According to PET-OMAD-S (machine-learned potential), Al<sub>4</sub>P<sub>3</sub>As [R3m, no. 160] has a Voigt–Reuss–Hill shear modulus of 41.08 GPa, a VRH Young's modulus of 105.0 GPa, a stiffness matrix element C11 of 142.4 GPa, a stiffness matrix element C12 of 52.13 GPa, a stiffness matrix element C13 of 42.71 GPa and a stiffness matrix element C33 of 151.1 GPa.
According to PET-OMAD-S (machine-learned potential), CdS [Cmc21] has a Debye temperature from elastic wave velocities of 213.2 K. In the lab, CdS (P63mc) shows a Debye temperature of 219 K.
At the PET-OMAD-S (machine-learned potential) level, WMo<sub>2</sub>Ru [Fm-3m, no. 225] (remark: without LO-TO splitting) shows a highest-frequency Γ mode without LO–TO splitting of 183 cm^-1.
According to PBEsol, YCu [Pm-3m, no. 221] has a bulk resistivity at room temperature of 17.5 μΩ·cm.
At the PBEsol level, GaInBP3 [P3m1] shows a V/N of 18.8 A^3/atom.
At the PBEsol level, VWSi<sub>4</sub> [P4/mmm, no. 123] shows a wavenumber of the lowest-lying optical phonon at the Brillouin zone centre (negative if imaginary) of 194.2 cm^-1, an e-ph resistivity at 300 K (I ∥ ab) of 12.72 μΩ·cm, a ρ<sub>ph</sub>(300 K) along c of 26.97 μΩ·cm, a λ<sub>ep</sub> of 0.171 and an electron mean free path at 300 K of 12.78 nm.
At the PBE level, NaCl-type strontium telluride shows a V/N of 38.0 A^3/atom.
According to HSE03, InAlN<sub>2</sub> [P3m1, no. 156] has a calculated bandgap of 1.87 eV. Experimentally, Al0.5In0.5N (alloy, wurtzite, P63mc) has an optical gap of 2.56 eV (film, sputtered on sapphire, degenerate n-type 10^20-10^21 cm-3, Burstein-Moss shifted).